Calculated properties

According to HSE06 (relaxed in HSE06), F-doped amorphous In-Ga-O (one F_O, In:Ga = 1:5) (remark: a learned potential made the glass; not checked against measurements) has a std. dev. of ΔE$_{r}$ among sites (O vacancy filling, reactant ½F$_{2}$, charge state +2 to +1, Fermi level at the CB minimum) of 0.77 eV. According to r2SCAN meta-GGA, S$_\text{O}$ in alpha-Ga$_{2}$O$_{3}$ (neutral charge state) has a smallest eigenvalue of the on-site force-constant matrix of S of 11.1 eV/Å², an on-site IFC of S (intermediate axis) of 22.6 eV/Å² and an on-site force constant of S along the stiffest direction of 30.0 eV/Å². At the RPBE//rev-vdW-DF2 level, CH$_{3}$CH$_{2}$OH on Mo(110) with 1.7 preadsorbed C$_{6}$H$_{6}$ per nm² (supercell area of 1.75 nm²) (remark: the same calculation in rev-vdW-DF2 missed its lab check on clean surfaces) shows a surface binding energy of the adsorbate, E$_{b}$ (negative if bound) of 0.22 eV. At the transition-state theory with Eckart tunneling on CCSD(T)//ωB97X-D3(BJ) (ωB97X-V for some structures) level, the gas-phase reaction WH$_{2}$(O)Cl$_{2}$ + H$_{2}$ → WH$_{3}$(O)Cl + HCl (remark: the same calculation in ωB97M-V missed its lab check on rates; its basis overbinds saddles with such heavy atoms, so the barrier is probably too low) shows a decadic logarithm of the reaction rate constant in cm³ per molecule per second at 100 °C in the high-pressure limit of -27.6, a decadic logarithm of the reaction rate constant in cm³ per molecule per second at 200 °C in the high-pressure limit of -24.3, a decadic logarithm of the reaction rate constant in cm³ per molecule per second at 300 °C in the high-pressure limit of -22.1 and a decadic logarithm of the reaction rate constant in cm³ per molecule per second at 400 °C in the high-pressure limit of -20.6. At the one-shot HSE06 on r2SCAN+rVV10 orbitals and geometries level, a free-standing (011) film of 8 cation layers cut from polar orthorhombic (Pca21) ZrO2 (polar axis c, with 3 × (O replaced by NH) on each face per 38 Å² cell) (remark: not checked against measurements; sensitive to the arrangement of H; the k-mesh can miss a band edge) shows an ionization potential of the negatively polarized surface of 5.23 eV and an E$_{ea}$ (negatively polarised face) of 1.17 eV. According to HSE06 hybrid DFT, the Ag$_\text{Zn}$–Ga$_\text{Zn}$ center in wurtzite ZnO (charge +1, spin 1/2, about C1 symmetry, nucleus: O with 3 Zn at 1.93 to 1.99 Å and 1 Ag at 2.08 Å, 2.08 Å from the atom with the most spin) has a ¹⁷O A-tensor eigenvalue of smallest magnitude of 2.31 MHz, a ¹⁷O HFC principal value A$_{ii}$ (second largest in magnitude) of 2.50 MHz, a ¹⁷O HFC principal value A$_{ii}$ (greatest in magnitude) of -69.1 MHz and a core correction A$_{1c}$ to the ¹⁷O Fermi-contact hyperfine coupling of 20.3 MHz. According to optB88-vdW//rev-vdW-DF2, the reaction TaH(NH3)Cp2* → TaHCp2* + NH3* on N-terminated ε-TaN(10-11) (remark: this method puts whole depositions too far uphill; an adsorbate's ring lies on the surface, and has nearly left its metal) has a reaction energy with each species adsorbed separately of -1.53 eV. According to PBEsol on HSE06 geometries, the Mg$_\text{Al}$–Ti$_\text{Al}$ center in wurtzite AlN (charge -1, spin 1/2, about Cs symmetry, nucleus: Al with 4 N at 1.87 to 1.91 Å, 3.18 Å from the atom with the most spin, mean of 2 alike) has a ²⁷Al nuclear quadrupole coupling constant (NQCC) of -2.63 MHz and a net spin within the atom's Voronoi cell of 0.011 electrons. According to TASK, an O vacancy with added H near the interface of amorphous La2O3 on amorphous SiO2 (1.8 Å into the amorphous La2O3 from interface 1) (remark: one site in one model; a metastable level in HSE06; the passivant doesn't stay bonded at the defect; a nearby site is lower; a lower state of another sort isn't counted; includes a wider rearrangement of the stack; an unsure charge correction; the same calculation in HSE06 missed its lab check) has a defect level (+3/+2) above E$_{V}$ of a-La$_{2}$O$_{3}$ of 3.52 eV and a defect level (+2/+1) above E$_{V}$ of a-La$_{2}$O$_{3}$ of 1.27 eV. According to ωB97M-V//ωB97X-D3(BJ), an intermediate of the gas-phase reaction Ru(C2H5)Cp(CO)2 + Si(OH)3(Si(OH)3) → Ru(Si(OH)3)(C2H5)(CO)2 + Si(OH)3(cyclo[CHCHCHCHCH]) (singlet, whose only reacting bonds are the old Ru-C and the new Ru-Si; second reactant: a molecular model of an oxygen vacancy, which is an Si-Si bond; surface modeled: silica) (remark: not checked against measurements) has a H(298 K) − ΣH(free reactants, 298 K) of 96.8 kJ mol⁻¹. According to r2SCAN on r2SCAN+rVV10 geometries, a Pca2_1 ZrO$_{2}$ (100) slab in vacuum (6 cation layers) (Ps ∥ c, clean 1×2 surface supercell, 2 Nd_Zr and 1 V_O per 51 Å² cell, placed in the central layers) (remark: not checked against measurements; the doped film is only metastable) has an E$_{sol}$, Nd from hexagonal Nd$_{2}$O$_{3}$, monoclinic ZrO$_{2}$ given off of 0.711 eV per Nd and an absolute change on doping in the vacuum-level difference between the two faces of 0.41 eV. At the r2SCAN meta-GGA level, the C$_\text{Si}$–Ga$_\text{Si}$ center in alpha-quartz SiO$_{2}$ (most favourable atomic arrangement for each defect charge) (remark: not checked against measurements) shows a relaxation volume in charge state -1 with the Fermi level at the valence band maximum of -15.1 Å³, a relaxation volume (charge state -1, electron reservoir at the CBM) of -30.0 Å³, a rate of change of the formation energy with equibiaxial tensile strain in (001), charge -1, Fermi level at the top of the valence band of 51 meV/%, a minimum ∂E$_{form}$/∂ε over orientations, uniaxial tension along [100] with lateral relaxation, charge state -1, Fermi level at E$_{v}$ of -14 meV/% and a maximum strain derivative of the defect formation energy over orientations, uniaxial tension along [100], charge state -1, Fermi level at the VBM of 54 meV/%. According to DD-RSH-CAM, a Ru-for-Ce substitution in ceria (CeO$_{2}$) has a zero-phonon transition energy for electron capture by the q = +2 defect of 2.93 eV, a lattice reorganization energy λ (e⁻ capture, initial q = +2) of 1.60 eV, an average phonon energy ⟨ħω⟩ for electron trapping at a defect of charge +2 of 69 meV, a classical energy barrier to non-radiative electron capture by the defect in charge state +2 of 0.27 eV, a vertical emission energy for radiative electron capture by the +2 state of 1.32 eV and a spectral width of the emission at T = 300 K (e⁻ capture, initial q = +2) of 0.84 eV. At the DFT (PBEsol) level, the band of the skeletal bend at N bonded to two C and Ge (mixed with the motion of the slab's own bonds; skeletal bend at Ge bonded to three Ge and N; the lower in wavenumber of 2 such; one mode per cell) at the reacting site after the step Ge-H* + Hf(NEtMe)4 → Ge-NEtMe* + HfH(NEtMe)3 on H/Ge(100)-(2×1) at 1 ML coverage (one H on each dimerized Ge) (1.3 nm² surface cell) (remark: not checked against measurements; the product may have lower forms) shows an out-of-plane IR intensity per cell of 0.0 km/mol. According to B3LYP-D4/C-PCM, the intermediate in the aqueous cleavage of the In-As bond of In(OH)2(H2O)-AsH2 (a cluster model of InAs) by water (1 further explicit water, in pure water, hydrolysis; at this point: with the bond whole and no new group other than water on the metal) has an In(central)–As(leaving) bond length of 2.816 Å. According to r2SCAN+rVV10//rev-vdW-DF2, CH$_{3}$OH* → CH$_{3}$O* + H* on Ru(0001) precovered with 1.3 hfac nm⁻² (1.59 nm² cell, hfac: hexafluoroacetylacetonate) (remark: the same calculation in rev-vdW-DF2 missed its lab check on clean surfaces' barriers; the barrier may be too high, as the path starts above the reactants' lowest state; the clean surface's cell may differ in width) has a change in apparent activation energy relative to the clean surface, both measured from the gas phase of 0.05 eV.